Simulation summary

- Si-doped (11-22)[1-100] symmetric tilt grain boundary in hcp Ru, 1.06 solute atoms per nm²: r2SCAN meta-GGA (remark: this method missed its lab check) segregation energy at the most stable site, relative to the most stable site in bulk Ru (negative = bound) -0.33 eV